Calculated properties

A freestanding sheet of PTeAsSe₂ (uniaxial ΔL/L0 = +1.5% along the in-plane direction orthogonal to a shortest lattice vector) was studied in PW91 (remark: doubtful), where its E_vac − E_CBM equals 4.41 eV.

A freestanding sheet of Hf₃S₄Se₂ (under an in-plane biaxial strain of +0.75%) was studied in GGA-PBE, where its E_vac − E_CBM equals 4.99 eV.

A freestanding sheet of GeSb₂S₄ was studied in RPBE (remark: doubtful), where its E_vac − E_CBM equals 4.74 eV.

Within GGA-PBE, a freestanding sheet of ScSbSeTe₂ (remark: doubtful) is found to have an E_vac − E_CBM of 3.57 eV.

A freestanding sheet of WSTe was studied in revPBE+SOC (remark: doubtful), where its E_vac − E_CBM equals 4.44 eV.

A freestanding sheet of SnBiSbSe₄ was studied in HSE06@PBE (remark: doubtful), where its E_vac − E_CBM equals 4.82 eV.

A freestanding sheet of calcium bromide (lattice fixed to that of PbBr₂) was studied in GGA-PBE, where its E_vac − E_CBM equals 2.53 eV.

Within GGA-PBE, a freestanding sheet of molybdenum(IV) sulfide (lattice fixed to that of MoSe₂) is found to have an E_vac − E_CBM of 4.93 eV.